DFT results

Q: What does DFT-r2SCAN give for KGdCu2F8 (I422)?
A: The maximum local moment m_max is 6.88 μB, the saturation magnetization is 0.00 T and the energy change from FM to the most stable non-FM ordering is -1 meV per magnetic atom.

Q: What does DFT-r2SCAN give for Fe2Mo3N6 (P6322)?
A: The average volume per atom is 10 Å3/atom.

Q: What does DFT-r2SCAN give for monoclinic FeMo(SO₄)₃ (P2₁/c, monoclinic)?
A: The average volume per atom is 13 Å3/atom.

Q: What does r²SCANh give for tetragonal ZnBeSe₂ (I4̄2d, tetragonal)?
A: The ΔH_f is -0.9 eV per atom.

Task: estimate the r²SCAN+rVV10 result for Y3Bi5Se12 (Pm).
Answer: D_calc 6.47 g cm⁻³, formation energy with respect to competing phases 24 meV/atom and cohesive energy of the solid 3.98 eV per atom

Task: estimate the r²SCAN+rVV10 result for CoCrS2 (R3m).
Answer: average volume per atom 16 Å3/atom

Task: estimate the PBEsol+U+V (U and V by linear response) result for MnF3 (C2/c) (element: Mn).
Answer: largest magnetic moment on any atom calculated with PBEsol+U+V 3.28 μB

Task: estimate the DFT-r2SCAN result for hexagonal Sc₂Ni₃Si (P6₃/mmc, hexagonal).
Answer: average volume per atom 14 Å3/atom

Task: estimate the DFT-r2SCAN result for USiO4 (I41/amd).
Answer: maximum local moment m_max 1.67 μB, saturation magnetization 0.00 T and energy change from FM to the most stable non-FM ordering -6 meV per magnetic atom

Q: What does DFT-r2SCAN give for tetragonal Ca₂HfSe₄ (I4̄2d, tetragonal)?
A: The net magnetization is 0.0 μB per atom.

Q: What does G0W0 with spin-orbit coupling give for delafossite LuAgO₂?
A: The calculated bandgap energy is 3.9 eV.

Q: What does DFT-r2SCAN give for monoclinic Han purple (P2/m, monoclinic)?
A: The ΔH_f is -2.6 eV per atom.